Calculated properties

At the HSE06 level, KNbWO₆ in #46 shows a V/N of 16 Å³ per atom.